* reaction CCHC(C)O* + O* → CCC(C)O* + OH* on the Mo(110) surface: RPBE//rev-vdW-DF2 energy barrier measured from the isolated adsorbed reactants 2.29 eV
* surface reaction Ti(CH₃)₂_ads + H_ads → Ti(CH₃)_ads + CH₄_ads on Si-terminated C54-TiSi₂(111): optB88-vdW//rev-vdW-DF2 (remark: the same calculation in rev-vdW-DF2 missed its lab check; a lower path, on which other bonds change too, may exist) energy barrier measured from the isolated adsorbed reactants 0.91 eV
* reaction of adsorbed RhCl(PF₃)₂ with adsorbed Zn(C₂H₅) to form adsorbed Rh(PF₃)₂ and Zn(C₂H₅)Cl on Rh(111): r2SCAN+rVV10//rev-vdW-DF2 (remark: the same calculation in rev-vdW-DF2 missed its lab check; only an estimate, as no saddle converged; the slab's lower magnetic state isn't used; a reactant or product has no intact minimum) energy barrier measured from the isolated adsorbed reactants 0.58 eV
* the reaction MoI4* + SiI3* → MoI3* + SiI4* on Si-terminated Mo3Si(110): RPBE//rev-vdW-DF2 (remark: close to its periodic image, so may depend on the cell's size) energy barrier measured from the isolated adsorbed reactants 1.26 eV